Formula & Space group & System & Theory & Remark & Result & experimental value \\
\hline
monoclinic WO3 & P21/c & - & HSE06, on the structure from r²SCAN+U, of the electrons alone, at long wavelengths & - & refractive index from the HSE06 hybrid functional 2.235; HSE06 birefringence 0.260 & refractive index 2.5 (single crystal, 298 K, mean of principal indices, modified Chaulnes method), size of the birefringence 0.42 (single crystal, 298 K, maximum birefringence, modified Chaulnes method) \\
V2RuSi & Pma2, no. 28 & - & r2SCAN & - & formation enthalpy -0.61 eV atom⁻¹ & - \\
BaZrSb2O6 & P-3m1 & - & r²SCANh & - & computed electronic band gap 3.55 eV & - \\
Nd2CuSbO7 & Imma & - & r²SCAN+U & - & ρ 6.87 g/cm3; formation energy with respect to competing phases 70 meV per atom & - \\
BiMg35O36 & I4/mmm & - & r2SCAN & the magnetic order is undecided & highest magnetic moment on any atom 0.11 Bohr magnetons; net magnetization 0.02 T; magnitude of the spin polarisation of the Fermi-level density of states 100 % & - \\
MgTi3N4 & Pm-3m, no. 221 & (1 0 0)-oriented surface & r2SCAN & - & surface energy per unit area 1.37 J m-2 & - \\
In2AsP & Pmn2_1, no. 31 & - & Boltzmann equation in r²SCAN & - & relative coherence contribution to the lattice thermal conductivity at 300 K (BTE, r2SCAN) 0.21 %; highest-to-lowest directional ratio of lattice thermal conductivity κ_l at 300 K obtained by solving the BTE with r2SCAN force constants 1.06; smallest eigenvalue of the κ_L tensor at 300 K (r2SCAN-BTE) 34.19 W/m-K; mean phonon Γ/ω (r2SCAN, 300 K) 0.8 %; κ_l,avg (300 K, phonon BTE, r2SCAN) 35.30 W/m-K & - \\
Mg2SeS & P-4m2 & (100) surface & r2SCAN & - & surface energy per unit area 0.60 J m-2 & - \\
NiPd3O8 & R-3m, no. 166 & (0001)-oriented surface, ISPIN = 1 & r2SCAN & - & surface energy per unit area 1.52 J m-2 & - \\
SnP2Se3S3 & R3 & - & r²SCAN+rVV10 & - & shear modulus of elasticity 16 GPa; modulus of elasticity 39 GPa & - \\
CuGaAl4Se8 & P-42m, no. 111 & - & DD-r²SCANH with spin-orbit coupling & - & offset of the lowest direct gap above the band gap computed with DD-r²SCANH 0.15 eV & - \\
ThZnSiO & P4/nmm, no. 129 & - & HSE06 & - & computed electronic band gap 0.00 eV & - \\
Mg2ZnO3 & P-3m1 & temperature: 300, grain: 20 & Boltzmann equation in r²SCAN & - & κ_l,avg (300 K, phonon BTE, r2SCAN) 12.28 W/m-K; smallest eigenvalue of the κ_L tensor at 300 K (r2SCAN-BTE) 8.75 W/m-K; highest-to-lowest directional ratio of lattice thermal conductivity κ_l at 300 K obtained by solving the BTE with r2SCAN force constants 1.61; average phonon linewidth-to-frequency ratio at 300 K from the Boltzmann transport equation with r2SCAN 1.96 %; relative coherence contribution to the lattice thermal conductivity at 300 K (BTE, r2SCAN) 4.05 %; r²SCAN κ_l,avg at T = 300 K and grain size d = 20 nm 6.4 W/m-K & - \\
Zn3BeS4 & P-43m & temperature: 300, mass of: Be, mass: 65.4 & Boltzmann equation in r²SCAN, with Be's mass set to 65.4 & - & directionally averaged κ_L at 300 K from the r2SCAN phonon BTE with one element's mass altered 25.09 W/m-K; maximum directional κ_L at 300 K from the r2SCAN phonon Boltzmann transport equation with one element's mass modified 25.09 W/m-K; smallest principal component of the lattice thermal conductivity tensor at 300 K from the Boltzmann transport equation with r²SCAN and a modified mass for one element 25.09 W/m-K; r2SCAN-BTE phonon thermal conductivity anisotropy factor (highest/lowest direction) at 300 K after changing the atomic mass of one element 1.00; orientationally averaged lattice thermal conductivity κ_l at 300 K with monoisotopic elements and mass substitution on one species (Peierls–Boltzmann equation, r2SCAN) 26.28 W/m-K; average frequency-normalised phonon broadening at 300 K from Boltzmann transport in r2SCAN with a modified mass for one element 1.48 % & - \\
SiO(O2) & C2/c, no. 15 & - & HSE06, on the structure from r²SCAN, of the electrons alone, at long wavelengths & - & HSE06 birefringence 0.122; refractive index from the HSE06 hybrid functional 1.436 & - \\
BaGaSi5 & Pnma, no. 62 & - & r2SCAN & - & formation enthalpy -0.20 eV atom⁻¹ & - \\